formula  space group  system  method  remark  result  experiment
HfSiO4  F-43m  -  PBE  -  D_calc 3.151 g/cm3; average nearest-neighbour interatomic distance 1.693 Å; cell length a 8.293 Å; avg. NN distance at the Hf site (4 neighbors) 1.949 Å  HfSiO4 (zircon type (hafnon), I41/amd): density = 6.95 g/cm³ (synthetic)
RbAg2I3  Cmcm  -  PBEsol  -  D_calc 5.084 g/cm3; average nearest-neighbour interatomic distance 2.965 Å; cell length a 11.02 Å; lattice parameter b 14.07 Å; c 5.743 Å; avg. NN distance at the Rb site (8 neighbors) 3.798 Å  -
Cu6InAuS4  R-3  -0.5% biaxial strain in the (10-10) plane  PBEsol  doubtful: the cells may differ in a second way, such as a distortion that only some of them made, so their differences needn't come from the stated change  D_calc 7.122 g/cm3; average nearest-neighbour interatomic distance 2.406 Å; shortest Cu–X distance (X in the first shell) 2.347 Å; longest Cu–neighbour distance in the first coordination sphere 2.617 Å; perpendicular strain ε⊥ along the (10-10) normal 0.662 %  -
SbTaBi2I2  P-6m2  -  PBE+D3(BJ)  -  D_calc 9.469 g/cm3; average nearest-neighbour interatomic distance 3.072 Å; cell length a 3.590 Å; c 15.31 Å; avg. NN distance at the Bi site (4 neighbors) 3.141 Å  -
NbRuSi  F-43m  -  PBEsol  -  D_calc 7.347 g/cm3; average nearest-neighbour interatomic distance 2.535 Å; cell length a 5.855 Å; avg. NN distance at the Nb site (4 neighbors) 2.535 Å  -
ordered Ni2Ge0.5Si0.5  C2/m  -  PBEsol  -  D_calc 7.380 g/cm3; average nearest-neighbour interatomic distance 2.279 Å; cell length a 6.762 Å; lattice parameter b 3.627 Å; c 6.762 Å; cell angle beta (conventional cell) 114.4 deg  -
Cu4GeSiO8  I-4  -  PBE  -  D_calc 4.764 g/cm3; average nearest-neighbour interatomic distance 1.789 Å; cell length a 7.078 Å; c 6.718 Å; avg. NN distance at the Cu site (4 neighbors) 1.971 Å  -
TaSbSe5  I4mm  -  PBEsol  -  D_calc 3.700 g/cm3; average nearest-neighbour interatomic distance 2.487 Å; cell length a 6.501 Å; c 14.81 Å; avg. NN distance at the Se site (2 neighbors) 2.625 Å  -